Computed values

ZrPb3 [I4/mmm, No. 139] by SevenNet-l3i5 (machine-learned potential) => C11 76.28 GPa, C12 80.14 GPa, C13 39.47 GPa, C33 79.96 GPa, C44 6.39 GPa
V2RuNiSi2 [R3m, No. 160] by PET-OMat-S (machine-learned potential) => C11 223.4 GPa, C12 108.3 GPa, C13 136.5 GPa, C33 205.7 GPa, C44 -6.04 GPa
Cs2FBr [Fm-3m, No. 225] by WC (remark: doubtful: the cell is unstable against strain in DFT) => C11 36.34 GPa, C12 5.13 GPa, C44 -37.60 GPa
NiPtAgAl [F-43m] by DFT-PBEsol (remark: doubtful: the cell is unstable against strain in DFT) => C11 150.1 GPa, C12 200.8 GPa, C44 48.99 GPa
RuPdGe [P4/nmm, No. 129] by SevenNet-0 (machine-learned potential) => C11 167.4 GPa, C12 164.2 GPa, C13 150.7 GPa, C33 272.6 GPa, C44 -63.08 GPa
NbZrTi2O8 [I-4m2, No. 119] by MACE-MPA-0 (machine-learned potential) => C11 337.6 GPa, C12 114.3 GPa, C13 140.9 GPa, C33 324.5 GPa, C44 -18.69 GPa
ZnSnSeTe [R3m, No. 160] by PET-OMat-S (machine-learned potential) => C11 58.48 GPa, C12 27.50 GPa, C13 3.47 GPa, C33 4.39 GPa, C44 -3.55 GPa
Y2Te2S [R-3m, No. 166] by MACE-MPA-0+D3(BJ) (machine-learned potential) => C11 51.54 GPa, C12 0.90 GPa, C13 7.38 GPa, C33 39.87 GPa, C44 0.57 GPa
TiGe [F-43m] by SevenNet-0 (machine-learned potential) (remark: doubtful: the cell is unstable against strain in DFT) => C11 38.92 GPa, C12 40.26 GPa, C44 -11.45 GPa
YZn3PAs2 [P-6m2] by PET-OMAD-S (machine-learned potential) (remark: doubtful: the cell is unstable against strain in DFT) => C11 78.77 GPa, C12 56.00 GPa, C13 12.68 GPa, C33 166.7 GPa, C44 -9.18 GPa
CdCuSSe [R3m, No. 160] by SevenNet-0 (machine-learned potential) => C11 -139.6 GPa, C12 275.2 GPa, C13 56.11 GPa, C33 107.7 GPa, C44 9.88 GPa, maximum zone-centre vibrational frequency of the computational cell 199.6 cm⁻¹
Zn3CdF8 [Pm-3m, No. 221] by PET-MAD-S 1.6 (machine-learned potential) (remark: doubtful: the cell is unstable against strain in DFT) => C11 232.4 GPa, C12 68.61 GPa, C44 -40.48 GPa
PbMgS2 [P3m1, No. 156] by MACE-MPA-0 (machine-learned potential) => C11 52.85 GPa, C12 27.31 GPa, C13 25.04 GPa, C33 71.20 GPa, C44 -2.90 GPa
LaH2F [P6/mmm] by SevenNet-l3i5+D3(BJ) (machine-learned potential) => C11 135.9 GPa, C12 63.38 GPa, C13 34.69 GPa, C33 288.5 GPa, C44 -0.01 GPa
tin selenide [P4_2/mmc, No. 131], in the unit cell of PtSe by PET-OMat-S (machine-learned potential) => C11 93.01 GPa, C12 162.8 GPa, C13 197.9 GPa, C33 313.1 GPa, C44 -75.86 GPa
face-centered cubic platinum by DFT-PBE (remark: doubtful) => C11 302.0 GPa, C12 217.9 GPa, Poisson's ratio νH in the Hill approximation 0.398, aggregate compressional wave velocity VP 3.916 km s⁻¹; vs measured: C11 347 GPa (cubic, single crystal, 298 K), C12 250.7 GPa (cubic, single crystal), Poisson's ratio 0.377, longitudinal speed of sound 3.96 km/s (polycrystal, 293 K)